Calculated properties

Q: What does SevenNet-0 (machine-learned potential) give for IrNi6Cu [P4/mmm, No. 123]?
A: The formation energy is 0.03 eV per atom.

Task: estimate the optB86b-vdW result for PuSn2 [Cmmm, No. 65] (remark: doubtful: it includes the strain energy of another functional's geometry).
Answer: formation energy -0.34 eV per atom

Task: estimate the SOGGA11 result for VCu3 [P63/mmc] (remark: not the ground state).
Answer: formation energy 0.19 eV per atom

Task: estimate the HSE06 result for TiNb2AlC2 [P6_3/mmc, No. 194].
Answer: formation energy -0.82 eV per atom

Q: What does r2SCAN give for FeB-type HfSi?
A: The formation energy is -0.85 eV per atom.
In experiments on it, the formation enthalpy is -34 kcal/mol (298 K, listed as formation energy).

Task: estimate the r²SCAN+rVV10 result for Ni2Ga2Se5 [P-3m1, No. 164].
Answer: formation energy -0.47 eV per atom

Q: What does r2SCAN give for Mn3Au11 [C2/m, No. 12] (remark: doubtful: it includes the strain energy of another functional's geometry)?
A: The formation energy is -0.17 eV per atom.

Task: estimate the MS-PBEl result for CrFeB4 [P6/mmm] (remark: doubtful).
Answer: formation energy -0.17 eV per atom

Task: estimate the SOGGA result for CeCo3B2 [P6/mmm, No. 191].
Answer: formation energy -0.56 eV per atom

Q: What does PET-OMat-S (machine-learned potential) give for NbW2Mo4 [I4mm, No. 107]?
A: The formation energy is -0.04 eV per atom.

Q: What does LDA give for CdHfF6 [P4/mmm, No. 123]?
A: The formation energy is -3.11 eV per atom.

Q: What does r2SCAN give for Fe4Pt3Co [C2/m, No. 12]?
A: The formation energy is -0.26 eV per atom.

Q: What does r2SCAN give for Ba2CoPO6 [Fm-3m, No. 225]?
A: The formation energy is -2.21 eV per atom.

Q: What does PBEsol give for AgGaTe2 [I4/mcm]?
A: The formation energy is -0.03 eV per atom.
Experiment gives AgGaTe2 (I-42d) a formation enthalpy of -140.2 kJ/mol, or -0.3633 eV/atom.

Task: estimate the BEEF-vdW result for ordered Sn0.125Ge0.5625Si0.3125 [R3m, No. 160] (remark: doubtful: it includes the strain energy of another functional's geometry).
Answer: formation energy 0.09 eV per atom

Task: estimate the PBEsol result for V4CuAgGa2 [Pm, No. 6].
Answer: formation energy -0.07 eV per atom